Simulation summary

r2SCAN+rVV10 run on TiSi2O6 in non-crystalline form, one NH3 molecule, at one cell's bottleneck, in a ring of 3 Ti, 6 Si and 9 O atoms, centred 2.25 Å from the nearest atom of the undisturbed glass, closest contact H to O 1.79 Å, at the transition state (remark: a learned potential made the glass; bonds of the glass change; counted from a lower form of the glass; a lower path may be missing) finished: QTAIM charge of the molecule = 0.03 e, length of the molecule's longest bond = 1.017 Å, maximum atomic displacement of the glass = 0.71 Å, deformation energy of the glass = 0.54 eV
r2SCAN+rVV10 run on Ga2O3 in non-crystalline form, one triplet O2 molecule, at one cell's bottleneck, in a ring of 5 Ga and 5 O atoms, centred 1.66 Å from the nearest atom of the undisturbed glass, closest contact O to Ga 2.28 Å, at the transition state (remark: a learned potential made the glass; bonds of the glass change; the search can miss sites where the gas takes an electron or reacts; a lower path may be missing) finished: QTAIM charge of the molecule = -0.24 e, spin population on the molecule normalised to that of the free molecule = 0.87, intramolecular bond length = 1.246 Å, maximum atomic displacement of the glass = 1.38 Å, deformation energy of the glass = 1.49 eV
r2SCAN+rVV10 run on fluorosilicate glass (SiOF) with 7% F (modelled as Si36F8O68), one HCl molecule, at one cell's bottleneck, in a ring of 10 Si and 10 O atoms, centred 1.74 Å from the nearest atom of the undisturbed glass, closest contact H to O 1.82 Å, at the transition state (remark: the glass is a bond-switching model) finished: QTAIM charge of the molecule = 0.01 e, intramolecular bond length = 1.290 Å, maximum atomic displacement of the glass = 1.01 Å, deformation energy of the glass = 0.68 eV
r2SCAN+rVV10 run on Y2Si2O7 in non-crystalline form, one N2 molecule, site of lowest insertion energy in one supercell, nearest atom of the unperturbed glass 2.34 Å from its center, tightest contact N–O 2.45 Å, thermal motion neglected (remark: a learned potential made the glass) finished: QTAIM charge of the molecule = -0.08 e, intramolecular bond length = 1.112 Å, maximum atomic displacement of the glass = 0.31 Å, deformation energy of the glass = 0.27 eV